Within MS0, tetragonal Al2ZnAg2Cu2Mn in P4mm, #99 (1:1 superlattice) (remark: doubtful: it includes the strain energy of another functional's geometry) is found to have a formation energy of -0.18 eV atom⁻¹.